First-principles data

Calculations on adsorbed H2 on Mo(110) with preadsorbed CH2CHCH2 at 1.8 per nm² (1.12 nm² cell) with rev-vdW-DF2 yield a closest H(ads)–Mo(surf) contact of 1.90 Å and a H–H bond distance in the adsorbate of 0.87 Å.